DFT results

We ran PET-OMat-S (machine-learned potential) on Ba₃V₂O₇ [I4/mmm] and found that its V/N is 15 A^3/atom.

When Lu₂Rh₅B₄ [Fmmm] is calculated with PBEsol, the V/N is 13 A^3/atom.

We ran LDA on Co₄Pt₅Cu [P4/mmm] (+3% (001) biaxial strain) and found that its V/N is 13 A^3/atom.

When Ag₅Li₃ [P4/mmm] (pressurized to 12 GPa) is calculated with r2SCAN, the V/N is 14 A^3/atom.